{"formula": "NiAs-type BaO", "sg": "P6_3/mmc", "case": "titanium replacing barium (Ti_Ba), 1 of 18 replaced", "xc": "PBEsol", "substitution energy [eV]": 1.88}
{"formula": "Mg2Pd3Sn", "sg": "P-3m1", "case": "(10-10) surface, 15.6 Å film", "xc": "BEEF-vdW", "remark": "doubtful: it includes the strain energy of another functional's geometry", "surface energy [J/m2]": 1.12}
{"formula": "Al3CoGaRuSc3", "sg": "P-6", "xc": "PBEsol", "density of states within about 0.4 eV of the Fermi level [states/eV per atom]": 0.576, "energy of mixing from Sc3RuCoGa4 and Sc3RuCoAl4 in the P-6 structure [meV/atom]": -36.84}
{"formula": "Al3B2Ga3P8", "sg": "R3m", "xc": "r²SCAN+D3(BJ)", "formation energy [eV/atom]": -0.40}
{"formula": "BiSn2Sr2", "sg": "Cmmm", "xc": "HSE06", "calculated band gap [eV]": 0.00}
{"formula": "O4ScTa", "sg": "P2/m", "case": "neutral scandium vacancy (V_Sc), relative to the pure elements, supercell of 24 atoms", "xc": "optB88-vdW", "remark": "doubtful: it includes the strain energy of another functional's geometry", "formation energy [eV]": 13.54}
{"formula": "AgHfMgZr (1 1 0) surface", "sg": "P4mm", "case": "8.9 Å slab", "xc": "r2SCAN", "mean distance to the nearest neighbour [Å]": 2.878, "distance between the film's outermost nuclei [Å]": 6.827, "shortest distance between two atoms [Å]": 2.755}
{"formula": "CuGa2Ni3Zr2", "sg": "P3m1", "case": "lead replacing gallium (Pb_Ga) (next to 3 Cu and 3 Ni), 1 of 8 replaced", "xc": "r2SCAN", "lattice constant a [Å]": 4.132, "lattice constant c [Å]": 8.040, "mean distance from the doped site to its 6 nearest neighbours [Å]": 2.598, "change in volume per atom [%]": 1.935}
{"formula": "BiScZr", "sg": "P4/nmm", "xc": "MACE-MPA-0 (machine-learned potential)", "lowest optical phonon at the zone centre (negative if imaginary) [cm⁻¹]": 57.71}
{"formula": "Ru4IrNiAl4", "sg": "P4mm", "case": "neutral Ni-on-Ir antisite, 40-atom cell", "xc": "PBEsol", "density of states within about 0.4 eV of the Fermi level [states/eV per atom]": 0.823}
{"formula": "C2MgMnO6", "sg": "R-3", "case": "sulfur replacing oxygen (S_O), 1 of 18 replaced", "xc": "TASK", "net spin moment of the cell [μB]": 15, "largest spin moment on one atom [μB]": 4.684}
{"formula": "GeNiY2 (0 1 0) surface", "sg": "P2_1/m", "case": "8.2 Å slab", "xc": "LDA", "density of states within about 0.2 eV of the Fermi level [states/eV per atom]": 0.545}
{"formula": "CdHgMgTe3", "sg": "P-4m2", "case": "neutral magnesium on the mercury site (Mg_Hg) (site 2 of 2), 24-site supercell", "xc": "r2SCAN", "mean outward shift of the defect site's first shell of neighbours [Å]": -0.045, "largest shift of a host atom [Å]": 0.046}
{"formula": "AlPt5Zn2", "sg": "Pbam", "case": "palladium replacing platinum (Pd_Pt) (next to 1 Al, 7 Pt and 4 Zn), 1 of 20 replaced", "xc": "r2SCAN", "density of states within about 0.4 eV of the Fermi level [states/eV per atom]": 0.349}
{"formula": "Ag4Au5Cu6", "sg": "R3", "xc": "PBEsol", "formation energy [eV/atom]": 0.12}
{"formula": "Ag2S3 (1 0 0) surface", "sg": "Fdd2", "case": "6.0 Å slab", "xc": "r²SCAN+D4", "surface energy [J/m2]": 0.54}